In3Ga3Se8 (space group R-3m), S substituting for Se (next to 2 Ga and 2 In), 1 in 16
functional: DFT-r2SCAN
electronic DOS in a window of about ±0.4 eV centered on the Fermi energy: 0.264 states/eV per atom

ZrPd6Ga (space group P4/mmm), neutral Pd-on-Ga antisite, 32-atom cell
functional: DFT-PBEsol
electronic DOS in a window of about ±0.4 eV centered on the Fermi energy: 0.642 states/eV per atom

Cr3Ge (space group Pm-3n), Ga substituting for Ge, 1 in 8
functional: rSCAN
electronic DOS in a window of about ±0.4 eV centered on the Fermi energy: 0.721 states/eV per atom

L12 VPd3
functional: mBEEF
electronic DOS in a window of about ±0.4 eV centered on the Fermi energy: 1.122 states/eV per atom
spin polarization near the Fermi level: 67.31 %
maximum local spin moment: 1.932 μ_B

Nb1 Ni7 (space group P-6m2), Nb_Ni^{0} center (site 3 of 3), 24-atom cell
functional: AM05
remark: doubtful: the average over energy may be far from the value at the Fermi level itself, and can even change the other way
electronic DOS in a window of about ±0.4 eV centered on the Fermi energy: 1.086 states/eV per atom

Sn5Ge2Si5 (space group P3m1), neutral Si-on-Ge antisite (site 2 of 2), 36-atom cell
functional: DFT (LDA)
electronic DOS in a window of about ±0.4 eV centered on the Fermi energy: 0.118 states/eV per atom

Y6Sb5Se (space group C2/m), neutral Y vacancy (site 2 of 2), 36-atom cell
functional: r2SCAN+SOC
electronic DOS in a window of about ±0.4 eV centered on the Fermi energy: 0.164 states/eV per atom

SrMg2In9 (space group P4/mmm), Li substituting for Mg, 1 in 8
functional: optPBE-vdW
electronic DOS in a window of about ±0.4 eV centered on the Fermi energy: 0.441 states/eV per atom

LuPtAs (space group P63/mmc)
functional: LAK
electronic DOS in a window of about ±0.4 eV centered on the Fermi energy: 0.217 states/eV per atom

Al3 Nb2 Ni1 (space group P6_3/mmc)
functional: DFT-PBEsol
electronic DOS in a window of about ±0.4 eV centered on the Fermi energy: 0.485 states/eV per atom
shear modulus (VRH average): 113.3 GPa
VRH Young's modulus: 277.4 GPa
stiffness matrix element C11: 316.8 GPa
stiffness matrix element C12: 70.63 GPa
stiffness matrix element C13: 106.0 GPa

O3 V1 Zn1 (space group Pnma)
functional: AM05
electronic DOS in a window of about ±0.4 eV centered on the Fermi energy: 0.443 states/eV per atom
spin polarization near the Fermi level: 83.99 %
maximum local spin moment: 0.991 μ_B

Cu2 Ge4 V1 Zr1 (space group P4mm), Al_Ge center (next to 4 Cu and 4 V), 1 in 16
functional: r2SCAN+SOC
electronic DOS in a window of about ±0.4 eV centered on the Fermi energy: 0.328 states/eV per atom

Sb3 Sc4 Te1 (space group Cmmm), B_i^{0} center, 32-atom cell
functional: WC
electronic DOS in a window of about ±0.4 eV centered on the Fermi energy: 0.404 states/eV per atom

Cu4ZnAl3 (space group Pmma), neutral Zn-on-Cu antisite (site 2 of 2), 32-atom cell
functional: DFT-PBEsol
electronic DOS in a window of about ±0.4 eV centered on the Fermi energy: 0.210 states/eV per atom

Au5CuBi (space group P4/mmm), Ag substituting for Bi, 1 in 4
functional: DFT-PBEsol
electronic DOS in a window of about ±0.4 eV centered on the Fermi energy: 0.336 states/eV per atom

Al3 Ge1 Pd3 Pt1 (space group R3), Cu_Pd center, 1 in 12
functional: DFT-HSE06
electronic DOS in a window of about ±0.4 eV centered on the Fermi energy: 0.239 states/eV per atom

Al3 Ru2 (space group I4/mmm), Pt_Al center (next to 6 Al and 8 Ru), 16.7% Pt
functional: r2SCAN+D3(BJ)+SOC
electronic DOS in a window of about ±0.4 eV centered on the Fermi energy: 0.384 states/eV per atom

PuIr2Si2 (space group P4/nmm)
functional: DFT-PBEsol
remark: not the ground state
electronic DOS in a window of about ±0.4 eV centered on the Fermi energy: 1.670 states/eV per atom
spin polarization near the Fermi level: 70.94 %
maximum local spin moment: 4.764 μ_B

Al4 Co1 Pt1 Ru2 (space group P4/mmm)
functional: DFT-PBEsol
electronic DOS in a window of about ±0.4 eV centered on the Fermi energy: 0.458 states/eV per atom

SrCaAg2 (space group Pmma), neutral Ag vacancy (next to 2 Ag, 6 Ca and 1 Sr), 32-atom cell
functional: DFT (LDA)
electronic DOS in a window of about ±0.4 eV centered on the Fermi energy: 0.572 states/eV per atom

ordered PtSe1.4Te0.6 (space group P3m1), V_Pt^{0} center (site 2 of 5), 45-atom cell
functional: HSE06+D3(BJ)
electronic DOS in a window of about ±0.4 eV centered on the Fermi energy: 0.181 states/eV per atom

Ag1 Ga8 Mg2 (space group Cmmm)
functional: r2SCAN+D3(BJ)
electronic DOS in a window of about ±0.4 eV centered on the Fermi energy: 0.330 states/eV per atom

S1 Se7 Ta1 W3 (space group Cm), V_Se^{0} center (site 3 of 7), 24-atom cell
functional: HSE12s
electronic DOS in a window of about ±0.4 eV centered on the Fermi energy: 0.078 states/eV per atom

Mo1 N1 (space group P3m1), Cd_Mo center, 1 in 18
functional: DFT-HSE06
electronic DOS in a window of about ±0.4 eV centered on the Fermi energy: 0.396 states/eV per atom